DFT results

compound, symmetry, case, method, remark, result
Pd2PtC2, C2, biaxially strained by -1.5% in the (010) plane, hybrid DFT (HSE06), -, calculated electronic band gap 0.00 eV
C4H20B4Cl2N2O6, P-1, -, r²SCAN+D4, -, volume per atom 9.4 A^3/atom
Sc3Mn2PtGe3, Amm2, ↑↓↑↓ spin stacking of (010) planes, vdW-DF2, -, net spin moment 0.00 μB per atom
Au3BiSe4, I-42m, -, PET-OMat-S (machine-learned potential), without LO-TO splitting, ω_max(Γ) 162 cm⁻¹
LiAgAl2Sn2Se8, Imm2, +1% uniaxial strain along [001], evGW0@PBEsol, -, strong-absorption edge at α = 10 × 10⁴ cm⁻¹ 2.724 eV; spectral reflectance at 589 nm 24.41 %; n(589 nm) 2.903; extinction coefficient k at 589 nm 0.356; n(193 nm) 2.124; extinction coefficient k at 193 nm 2.312
Ge3S4Te2, P3m1, -, rev-vdW-DF2, -, E_f -0.18 eV per atom
Au2HfSSe2, C2/m, -, OFR2, doubtful, effective mass of electrons 0.45 m0
ZnZrF6, P-31c, -, DFT (PBEsol), -, calculated minimum direct energy gap 5.974 eV
K5CoSeO2, P4/mmm, -, DFT (PBEsol), -, a 5.274 Å; lattice constant c 8.664 Å; calculated density 2.518 g/cc; average nearest-neighbour interatomic distance 2.433 Å
LiCu3ZrTe4, P-43m, +2.4% [001]/[110] shear strain, PET-OMat-S (machine-learned potential), -, energy difference ΔE with respect to the unstrained lattice 0.535 meV/atom; shearing stress 0.281 GPa
NbIrAgAl, P42/mmc, -, DFT (LDA), doubtful: it includes the strain energy of another functional's geometry, E_f -0.19 eV per atom
MnFePdNi5, Amm2, -, DFT (PBEsol), -, volume per atom 11.3 A^3/atom